crystal & system & functional & remark & Ea,app (from the gas-phase reactant) [eV] \\
\hline
conversion of adsorbed (CH3)2NNH2 to adsorbed CH3N(CH2)NH2 plus adsorbed hydrogen on Ru(0001) covered beforehand by 1.3 DMPD per nm² & 1.59 nm² cell, dmpd: 2,4-dimethylpentadienyl & rev-vdW-DF2 & this method missed its lab check on clean surfaces' barriers; any barrier to entering the layer is left out & -0.88 \\
the reaction HCHO* → CH2* + O* on Mo(110) precovered with 2.3 (EtCp) per nm² & 1.75 nm² cell & RPBE//rev-vdW-DF2 & any barrier to entering the layer is left out & -0.71 \\
cleavage of adsorbed BH2OC(CF3)(CHC(CF3)(O)) into surface-bound hexafluoroacetylacetonate and BH2 on the (100) face of rhodium & hfac: hexafluoroacetylacetonate & RPBE//rev-vdW-DF2 & - & 0.28 \\